monoclinic HfO$_{2}$, La$_\text{Hf}$-La$_\text{Hf}$ associate, charge state -1, total spin 1/2, approximate point group C1 by r2SCAN on HSE06 geometries (remark: this charge is never the stable one) => summed spin population Σρ(Hf) -0.03 electrons, summed spin population Σρ(La) 0.01 electrons, summed spin population Σρ(O) 1.02 electrons
ordered Hf$_{0.5}$Zr$_{0.5}$O$_{2}$ (#7), Si$_\text{Hf}$-Va$_\text{O}$ associate, ferroelectric orthorhombic phase with alternating (001) planes of Hf and Zr, q = +1, S = 1/2, at the O site neighboring 2 Hf and 2 Zr at 2.19 Å on average, near-C1 symmetry by DD-PBE0 on HSE06 geometries (remark: this charge is never the stable one) => summed spin population Σρ(Hf) 0.28 electrons, summed spin population Σρ(O) 0.30 electrons, summed spin population Σρ(Si) 0.00 electrons, summed spin population Σρ(Zr) 0.41 electrons